Q: What does vdW-DF2 give for Cl_B in Ru6Hf2B [Fm-3m] (site fraction 1/4) (remark: doubtful)?
A: The substitution energy is 2.82 eV.

Q: What does rVV10 give for neutral Pt_Zr in PtZr2S6 [P-3m1] (36-atom host supercell)?
A: The calculated maximum gap around the Fermi energy is 0.459 eV and the calculated electronic gap between occupied and empty levels is 0.459 eV.